{"formula": "PtAu5", "sg": "Cmmm", "xc": "r²SCAN", "number of electrons in occupied 5d states per Pt atom": 9.2, "occupied Pt 5d band centre relative to E_F [eV]": -2.47, "number of electrons in occupied 5d states per Au atom": 9.7, "occupied Au 5d band centre relative to E_F [eV]": -4.23}